{"compound": "SiO2 on Si0.75Ge0.25(001) strained to the silicon lattice", "system": "Si dangling bond (backed by two Si and one Ge, a centre of the Pb family) near the interface, 0.9 Å into the Si0.75Ge0.25 from interface 1, total charge -1, reaction: Si-H + H in a bond of the channel → bare Si + H2", "method": "DFT-r2SCAN", "remark": "one path at one site in one model; the bonds that change differ from those named; the products have a lower arrangement; the same calculation in HSE06 missed its lab check", "energy of the final state relative to the neutral dangling bond alone, H2 in the gas and an electron at the conduction edge of Si0.75Ge0.25 [eV]": -0.02}